Calculated properties

When Cd on Ga's site next to Cd on Ga's site in zinc-blende GaP (F-43m) (in its lowest form at each charge) is calculated with HSE06 hybrid DFT (remark: the pair may not be bound; not checked against measurements), the defect relaxation volume in charge state -2 at EF = E_VBM is 18.5 Å^3, the trace of the relaxation volume tensor for q = -2, EF at the CBM is 25.0 Å^3, the minimum dE_f/dε over defect orientations for biaxial tensile strain in the (001) plane, q = -2, EF at the VBM is -121 meV/%, the (dE_f/dε_∥)_max over orientations, (001) biaxial strain, tension positive, q = -2, EF = E_VBM is -105 meV/%, the strain sensitivity of the defect formation energy under [110] uniaxial tensile stress, signed minimum over orientations (q = -2, Fermi level at VBM) is -59 meV/% and the max ∂E_form/∂ε for [110] uniaxial stress, tension positive, maximum taken over orientations, charge state q = -2, εF = VBM is -48 meV/%. When Se on Si's site next to Te on Si's site in diamond cubic Si (Fd-3m) (in its lowest form at each charge) is calculated with HSE06 hybrid DFT, the lowest eigenvalue of the elastic dipole tensor in charge state 0 (positive for lattice expansion) is 8.5 eV, the P2 (q = 0), elastic dipole tensor eigenvalue with P1 ≤ P2 ≤ P3 (positive for expansion) is 8.5 eV and the highest principal component of the elastic dipole tensor, P_max (charge state 0, positive for expansion of the host) is 10.9 eV. We ran r2SCAN meta-GGA on an O atom (bonded to 2 In and 1 Ga at 1.83 to 2.24 Å) in amorphous In-Ga oxide (In:Ga = 1:1) (defect-free, quenched sample 5) (remark: such values missed their lab check; a learned potential made the glass) and found that its ¹⁷O C_Q is 5.40 MHz and its asymmetry parameter η of the electric field gradient tensor is 0.58. We ran RPBE at r²SCAN's lattice on F at the O position complexed with Si at the Hf position in hafnium zirconate (Pc, no. 7) (polar orthorhombic phase, Hf and Zr in alternate (001) planes, charge +1, at a 3-fold site of O, C1 symmetry, local vibrational mode: the 3rd highest of 3, mostly of atoms other than the defect's Si and F) (remark: its lab check passed, but had no case like this) and found that its harmonic frequency is 833 cm⁻¹.